DFT results

| compound | space group | method | net magnetic moment [μB/atom] |
|---|---|---|---|
| U2CoO6 | No. 71 | r2SCAN+U | 0.00 |
| PdKRbI6 | No. 216 | HSEsol | 0.00 |
| ScPt2Al | P63/mmc | GGA-PBEsol | 0.00 |
| Al2CuPN4 | No. 82 | r2SCAN meta-GGA | 0.00 |
| FeY2KS5 | No. 156 | r2SCAN meta-GGA | 0.00 |
| Ba3Al2Ge3 | P-62m | r2SCAN meta-GGA | 0.00 |
| InBa2O3Br | No. 194 | r2SCAN meta-GGA | 0.00 |
| PtCeSi2 | No. 129 | r2SCAN meta-GGA | 0.00 |